Calculated properties

one yttrium atom on an unsupported 1H-WS₂ monolayer with two neighbouring sulfur vacancies on the upper side, where the adatom comes to rest after approaching the upper face | r²SCAN+rVV10 (remark: this method missed its lab check) | h above the central plane of the sheet 2.32 Å
free-standing α-Al₂O₃(011̄2) slab (corundum, R3̄c) with 8 cation layers, Miller indices referred to a 4.8 × 4.8 × 13.0 Å cell, NH substituted for O, 1 per 24 Å² surface cell on each side | r²SCAN+rVV10 (remark: the same calculation in HSE06 missed its lab check; sensitive to the arrangement of H; the k-mesh can miss a band edge) | ionisation energy I from bulk Ev (mean of top and bottom faces) 6.95 eV